Calculated properties

Formula  Space group  Case  measured  Functional  Remark  Result
Li2BiAsO6  P4/m  at 6 GPa  -  PBE  doubtful  density of states within about 0.2 eV of the Fermi level 0.092 states/eV per atom
ordered GaP0.5Sb0.5  P3m1  on the lattice of In2PSb  -  r2SCAN+D4  -  density of states within about 0.2 eV of the Fermi level 0.059 states/eV per atom
LaI2 (lanthanum diiodide)  I4/mmm  -  -  PBE+D3(BJ)  -  density of states within about 0.2 eV of the Fermi level 0.403 states/eV per atom; mean Fermi velocity 4.308 10⁵ m/s; Drude plasma energy (mean over directions) 2.453 eV; Drude plasma energy (in the basal plane) 2.952 eV; Drude plasma energy (along c) 0.785 eV; resistivity times mean free path, ρλ (mean over directions) 37.50 10⁻¹⁶ Ω m²
PdSnSb2  R3m  -  -  WC  -  density of states within about 0.2 eV of the Fermi level 0.403 states/eV per atom; mean Fermi velocity 7.106 10⁵ m/s
Pb2ZnTe3  P-3m1  -  -  r²SCAN  doubtful  density of states within about 0.2 eV of the Fermi level 0.032 states/eV per atom
NiSbTe4  P2/m  -0.8% biaxial strain in the (010) plane  -  LDA (VWN)  -  density of states within about 0.2 eV of the Fermi level 0.596 states/eV per atom
Sn3Si2C3  Pm  on the lattice of Ge3Si2C3  -  PBE+SOC  -  density of states within about 0.2 eV of the Fermi level 0.073 states/eV per atom
GaBAsSb  R3m  at 1 GPa  -  LDA  -  density of states within about 0.2 eV of the Fermi level 0.348 states/eV per atom; mean Fermi velocity 9.147 10⁵ m/s
HfTiGe2Si2  C2  +0.8% uniaxial strain along [001]  -  SCAN  -  density of states within about 0.2 eV of the Fermi level 0.331 states/eV per atom
Ni2InSb  P2_1  at 6 GPa  -  LDA  -  density of states within about 0.2 eV of the Fermi level 0.426 states/eV per atom
tetragonal palladium(II) fluoride  -  on the lattice of CrF2  -  PBE  -  density of states within about 0.2 eV of the Fermi level 0.786 states/eV per atom
In3AlP4  I-43m  -  -  PBEsol  -  density of states within about 0.2 eV of the Fermi level 0.372 states/eV per atom
MoFeAl6  C2/m  -  -  LDA  -  density of states within about 0.2 eV of the Fermi level 0.522 states/eV per atom
CaNS3  R-3  -  -  vdW-DF-cx  -  density of states within about 0.2 eV of the Fermi level 0.146 states/eV per atom
K4Cd2CS2  P4/mmm  at 2 GPa  -  PBE  -  density of states within about 0.2 eV of the Fermi level 0.468 states/eV per atom
ordered PtGe0.5Si0.5  Pmc2_1  +1.6% uniaxial strain along [100], other dimensions held  -  PBEsol  -  density of states within about 0.2 eV of the Fermi level 0.236 states/eV per atom; energy relative to the unstrained cell 2.826 meV/atom; uniaxial stress, positive in tension 3.762 GPa
NaCl-type lanthanum monotelluride  -  -  -  PBEsol  -  density of states within about 0.2 eV of the Fermi level 0.670 states/eV per atom; mean Fermi velocity 6.661 10⁵ m/s
NiFe  P4/nmm  started as Cmme  Fe0.5Ni0.5 (alloy, Fm-3m): ordered moment 2.54 μB (single crystal, for Fe, 300 K, disordered, neutron scattering)  PBE  -  density of states within about 0.2 eV of the Fermi level 0.891 states/eV per atom; mean Fermi velocity 3.126 10⁵ m/s; spin polarisation near the Fermi level -45.58 %; largest spin moment on one atom 2.540 μB; energy relative to the P4/nmm structure -1.44 meV/atom
PbSiGe2  P-4m2  -0.5% biaxial strain in the (001) plane  -  rSCAN  -  density of states within about 0.2 eV of the Fermi level 0.057 states/eV per atom
TiAg  P4/nmm  -  -  optB88-vdW  -  density of states within about 0.2 eV of the Fermi level 0.572 states/eV per atom; mean Fermi velocity 4.177 10⁵ m/s
Ta4VC5  R-3m  -  -  PBE  -  density of states within about 0.2 eV of the Fermi level 0.383 states/eV per atom
B1 indium phosphide  -  on the lattice of InAs  -  PBE+SOC  -  density of states within about 0.2 eV of the Fermi level 0.611 states/eV per atom; mean Fermi velocity 6.723 10⁵ m/s
ordered TiS1.5Se0.5  P3m1  -  -  LDA  -  density of states within about 0.2 eV of the Fermi level 0.257 states/eV per atom; shear modulus (Hill average) 35.74 GPa; Young's modulus (Hill average) 86.55 GPa; elastic constant C11 153.6 GPa; elastic constant C12 32.99 GPa; elastic constant C13 16.67 GPa
TaNbCN  Pmm2  -  -  r²SCAN  -  density of states within about 0.2 eV of the Fermi level 0.524 states/eV per atom; mean Fermi velocity 3.834 10⁵ m/s
MnCoP  P-62m  -1.2% biaxial strain in the (0001) plane  -  PBE  -  density of states within about 0.2 eV of the Fermi level 0.562 states/eV per atom; spin polarisation near the Fermi level -47.09 %; largest spin moment on one atom 2.651 μB; energy relative to the unstrained cell 3.889 meV/atom; mean in-plane stress, positive in tension -4.574 GPa
CoPd2Ni  P4/mmm  +3% biaxial strain in the (110) plane  -  RPBE  -  density of states within about 0.2 eV of the Fermi level 1.682 states/eV per atom; spin polarisation near the Fermi level -82.52 %; largest spin moment on one atom 2.069 μB
ordered Mo0.5W0.5N  P-3m1  -3.6% uniaxial strain along [0001]  -  PW91  -  density of states within about 0.2 eV of the Fermi level 0.423 states/eV per atom; mean Fermi velocity 7.250 10⁵ m/s
ScBN2  Cmm2  on the lattice of AlBN2  -  rev-vdW-DF2  -  density of states within about 0.2 eV of the Fermi level 0.204 states/eV per atom; mean Fermi velocity 5.153 10⁵ m/s
TaNb2N3  P-3m1  -  -  r²SCAN  -  density of states within about 0.2 eV of the Fermi level 0.436 states/eV per atom
Se (selenium)  C2/m  at 0.5 GPa  -  LDA  doubtful  density of states within about 0.2 eV of the Fermi level 0.165 states/eV per atom
Pt2Ni2GeSi3  Pm  -  -  revPBE  -  density of states within about 0.2 eV of the Fermi level 0.341 states/eV per atom
KSrWNbO6  F-43m  -  -  PBEsol  -  density of states within about 0.2 eV of the Fermi level 0.234 states/eV per atom